We ran LDA on the (10-12) surface of ordered U2W0.5Mo0.5 (P6/mmm) and found that its E_vac − E_F is 4.11 eV.
We ran r²SCAN+rVV10 on the (01-18) surface of CsIn2SbAs (R-3m) and found that its E_vac − E_F is 3.77 eV.
We ran r²SCAN+rVV10 on the (010) surface of NdHf3S6 (Cmcm) and found that its E_vac − E_F is 4.24 eV.
We ran r2SCAN on the (110) surface of Re2IrAl3Ge2 (P4mm) and found that its E_vac − E_F is 4.74 eV.
We ran r2SCAN on the (10-10) surface of Au2In3 (P63/mmc) and found that its E_vac − E_F is 4.04 eV.
When the (100) surface of dirhodium phosphide (Rh2P) (Fm-3m) is calculated with r2SCAN, the E_vac − E_F is 4.94 eV.
We ran r²SCAN+rVV10 on the (201) surface of SnSb2 (P4/mmm) and found that its E_vac − E_F is 4.26 eV.
When the (0001) surface of Hf3C2 (P-3m1) is calculated with r²SCAN+D4, the E_vac − E_F is 4.75 eV.
We ran r2SCAN on the (010) surface of Rb2GeH2 (P-1) and found that its E_vac − E_F is 2.00 eV.
We ran r2SCAN on the (10-1) surface of Ac2ThSc3Bi4Sb2 (C2/m) and found that its E_vac − E_F is 3.56 eV.
We ran r2SCAN on the (332) surface of Mo2Si (I4/mcm) and found that its E_vac − E_F is 4.38 eV.
When the (110) surface of A15 W3Si (Pm-3n) is calculated with r2SCAN, the E_vac − E_F is 4.59 eV.
When the (100) surface of CdSnP8 (P-1) is calculated with r2SCAN, the E_vac − E_F is 5.13 eV.
When the (0001) surface of Ti6Be2BC6 (R-3m) is calculated with PBEsol, the E_vac − E_F is 4.27 eV.
We ran r2SCAN on the (131) surface of Ti6CN5 (C2/m) and found that its E_vac − E_F is 2.92 eV.
When the (0001) surface of CsB2C12 (P6/m) is calculated with r2SCAN, the E_vac − E_F is 2.20 eV.